DFT results

| Formula | Symmetry | System | Functional | Remark | Result |
|---|---|---|---|---|---|
| BaZnF5 | C2/c | - | r2SCAN | - | volume 18 Å³/atom |
| Fr2AgAsCl6 | Fm-3m | -1.2% isotropic strain within the (001) plane | PBEsol | - | volume 27 Å³/atom |
| In5GaP5As | P3m1 | +2% isotropic strain within the (11-20) plane | r2SCAN+SOC | - | theoretical band gap 0.2 eV |
| Ti2Cd | Fmmm | - | AM05 | - | density of states within about 0.4 eV of the Fermi level 0.785 states/eV per atom |
| 2H-MoTe2 | - | under uniaxial strain of -1.5% in the [0001] direction, other dimensions fixed | LDA | - | uniaxial stress, positive in tension -0.957 GPa |
| Zn2CoNi | C2/m | - | PBEsol | without LO-TO splitting | highest zone-center phonon 285 cm-1 |
| NbRh2Al3 | P4/mmm | -2% isotropic strain within the (001) plane | PBEsol | without LO-TO splitting | highest zone-center phonon 396 cm-1 |
| BaSr2CaPd | P4/mmm | - | r2SCAN | - | density of states within about 0.2 eV of the Fermi level 0.816 states/eV per atom; resistivity times mean free path, ρλ (mean over directions) 30.52 10⁻¹⁶ Ω m²; resistivity times mean free path, ρλ (in the basal plane) 36.69 10⁻¹⁶ Ω m²; resistivity times mean free path, ρλ (along c) 22.84 10⁻¹⁶ Ω m² |